Pt on Mo's site in 2H-MoS2 (P63/mmc) was studied in r2SCAN+rVV10 with HSE06 band edges (remark: spin-orbit coupling matters here, and is left out; less sure for a partly filled d or f shell), where its donor level (+1/0) above Ev equals 0.17 eV, its donor level (+1/0) below Ec equals 1.31 eV, its acceptor level (0/-1) above Ev equals 0.74 eV and its acceptor level (0/-1) below Ec equals 0.74 eV.
Sn_Hf in monoclinic HfO2 (No. 14) was studied in r2SCAN with HSE06 band edges (remark: the host's gap may be too narrow; the carriers probably lie mostly on the host's atoms), where its transition level (0/-2) above Ev equals 4.41 eV and its transition level (0/-2) below Ec equals 1.28 eV.
Within DD-RSH-CAM, C_i in alpha-As2Se3 (remark: a lower state may be missing; this method missed its lab check) is found to have a transition level (+2/0) above Ev of 0.52 eV, a transition level (+2/0) below Ec of 1.67 eV, an acceptor level (0/-1) above Ev of 1.26 eV, an acceptor level (0/-1) below Ec of 0.92 eV, a double acceptor level (-1/-2) above Ev of 1.52 eV and a double acceptor level (-1/-2) below Ec of 0.67 eV.
Ru on Y's site in YAl3N4 (Cm) (an ordered alloy) was studied in r2SCAN with HSE06 band edges (remark: less sure for a partly filled d or f shell; a charge may not be stable; an unsure finite-size correction; the carriers may be the host's own; the host's gap may be too narrow), where its triple donor level (+3/+2) above Ev equals 0.28 eV and its triple donor level (+3/+2) below Ec equals 3.42 eV.
Within rev-vdW-DF2, adsorbed Ti atom (Ti_ad) on free-standing monolayer 1T-SnSe2 (remark: a shallow level, mostly set by the cell's size; depends on the cell's size; the same atoms are lower as another defect; such values missed their lab check) is found to have a donor level (+1/0) above Ev of 0.31 eV, a donor level (+1/0) below Ec of 0.40 eV and a defect level ε(+1/0) with respect to the vacuum level of -5.86 eV.
V_N in BN (No. 216) (lowest-energy structure taken separately for each charge) was studied in DD-r2SCAN (remark: not checked against measurements), where its donor level (+1/0) above Ev equals 5.03 eV, its shift per unit pressure of the (+1/0) defect level measured from the valence band edge, ET − EV equals -3 meV/GPa and its pressure coefficient of the (+1/0) transition level relative to the conduction band, as depth below the CBM equals 6 meV/GPa.
Cr_Si in alpha-Si3N4 (No. 159) (at the 6c position, 4 × N at ⟨d⟩ = 1.74 Å) was studied in r2SCAN with HSE06 band edges (remark: a lower state may be missing; less sure for a partly filled d or f shell; the host's gap may be too narrow; this method missed its lab check), where its double acceptor level (-1/-2) above Ev equals 4.88 eV and its double acceptor level (-1/-2) below Ec equals 1.26 eV.
Ti_Mo–H_ad complex in free-standing monolayer 2H-MoSe2 was studied in r2SCAN+rVV10 (remark: the same atoms are lower as another defect; such values missed their lab check), where its acceptor level (0/-1) above Ev equals 0.58 eV, its acceptor level (0/-1) below Ec equals 0.99 eV and its defect level ε(0/-1) with respect to the vacuum level equals -5.00 eV.